Simulation summary

When CoH(PF3)4/AlH(CH3)2 thermal ALD of CoAl (CoH(PF3)4 dosed first) on Al/Co-terminated CoAl(110) (doses: 10 Pa for 2 s then 100 Pa for 10 s, with 5 s purges) is calculated with a mean-field microkinetic model on rev-vdW-DF2 (worse than guessing on published processes) (remark: this model missed its lab check; growth from the precursor alone may be false; no growth of CoAl, with solid C favoured; that may be false, as this functional puts deposition too far uphill; not yet steady), the net Al gain per ALD cycle at a substrate temperature of 200 °C is 0.11 atoms/nm² and the net Co gain per ALD cycle at a substrate temperature of 200 °C is 0.00 atoms/nm².